First-principles data

At the PET-OMAD-S (machine-learned potential) level, scandium substituting for hafnium (ScHf) in CaY₂HfP₄ [P2/m, no. 10] (site fraction 1/4) shows a substitution energy E_sub of 0.1 eV.
At the r2SCAN level, titanium substituting for scandium (TiSc) (8-fold site) in Sc₅Si₃ [P6₃/mcm, no. 193] (site fraction 1/30) shows a substitution energy E_sub of 0.3 eV.
According to PBEsol, lanthanum substituting for hafnium (LaHf) in Hf₂TiGeO₈ [P2/m, no. 10] (site fraction 1/4) has a substitution energy E_sub of 3.3 eV.
At the r2SCAN level, the (11-20) surface of Hg2ZnTe3 [P3m1] (4.5 Å film) shows a VBM depth below vacuum of 5.4 eV.
At the BLYP level, LuAu₄ (101) [I4/m, no. 87] (10.5 Å slab) shows a vacuum work function of 4.2 eV.
According to LDA, TiSnSe₄ [P2/c, no. 13] has a theoretical energy gap between occupied and unoccupied states of 0.000 eV.
According to r²SCAN+D3(BJ), a 2D sheet of Hf₂VS₄Te₂ [C2/m, no. 12] (2 monolayers) has a theoretical E_gap of 0.0 eV.
At the TASK level, CdAs₂ (100) [P2₁/c, no. 14] (9.6 Å slab) shows an electron affinity (EA) of 3.0 eV.
At the PBEsol level, lithium substituting for gallium (LiGa) (site 1 of 3) in Ba₂AgGa₄Ge₃ [C222, no. 21] (site fraction 1/12) shows a density of states N(E) averaged over approximately EF ± 0.4 eV of 0.329 states/eV per atom.
According to PBEsol, gold substituting for tin (AuSn) in tetragonal rutile SnO₂ (with 12.5% gold) (remark: doubtful) has a net spin magnetization integrated over the cell of 0.469 μB and a largest local spin magnetic moment μ_spin of 0.185 μB.
According to GFN1-xTB (tight binding), rock-salt VN [Fm-3m] has an incompressibility of 159 GPa. Experimentally, VN (B1, Fm-3m) has a bulk modulus of 268 GPa (film on MgO substrate, may not reflect bulk value).
According to GAM, Cd₆Zn₂S₂AsSe₅ [Pm, no. 6] (closely spaced impurity pair) (remark: doubtful: it includes the strain energy of another functional's geometry) has an E(pair) − E(isolated defects) of -0.270 eV.
At the vdW-DF3-opt2 level, AgCu₉ [C2/m, no. 12] shows a density of states N(E) averaged over approximately EF ± 0.2 eV of 0.297 states/eV per atom.
According to LDA, a neutral In vacancy (next to 1 As and 3 Sb) in In4NAs2Sb [R3m] (32-atom cell) has a density of states N(E) averaged over approximately EF ± 0.4 eV of 0.281 states/eV per atom.
According to HSE06, SrCaRhGa [R3m, no. 160] (remark: doubtful) has a ⟨vF⟩ of 5.096 10⁵ m/s.
According to PET-OMat-S (machine-learned potential), orthorhombic TiPd martensite (100) (11.3 Å slab) has a surface energy per unit area of 1.6 J/m^2.
At the LDA level, Mg substituting for W in hexagonal WC [P-6m2] (2.78% Mg) shows a density of states N(E) averaged over approximately EF ± 0.4 eV of 0.232 states/eV per atom.
At the LDA level, CoCu₄Al₅ (100) [C2/m, no. 12] (20.0 Å slab) shows a density of states N(E) averaged over approximately EF ± 0.2 eV of 0.391 states/eV per atom.
At the PBEsol level, Cd substituting for Al (5-fold site) in BaAl4 [I4/mmm] (under -1.5% of biaxial strain in the (001) plane, 1 in 20) shows a substitution energy E_sub of -0.1 eV.
At the PBEsol+DMFT level, Ag substituting for Cu in MnCuGa [P63/mmc] (1 in 12) shows a largest local d moment surviving at long times in the paramagnet of 3.103 μB and a max. instantaneous d moment of 3.352 μB.
At the TM level, a neutral platinum-site vacancy (VPt) in TiCo₄Pt [F-43m, no. 216] (24-atom simulation cell) (remark: doubtful) shows a density of states N(E) averaged over approximately EF ± 0.4 eV of 1.089 states/eV per atom, a spin polarization near the Fermi level of -59.53 %, a net spin magnetization integrated over the cell of 22.31 μB and a largest local spin magnetic moment μ_spin of 1.587 μB.
At the PBEsol level, VIr₂Al₈ (001) [Immm, no. 71] (16.6 Å slab) shows a vacuum work function of 4.7 eV.
At the r2SCAN level, boron substituting for carbon (BC) in Nb₂CN [P6₃/mmc, no. 194] (site fraction 1/8) shows a density of states N(E) averaged over approximately EF ± 0.4 eV of 0.365 states/eV per atom.
At the LDA level, a thin film exposing the (0001) face of TiCo₃ (ca. 8 Å thick, outermost titanium exchanged for manganese) shows a theoretical E_gap of 0.0 eV.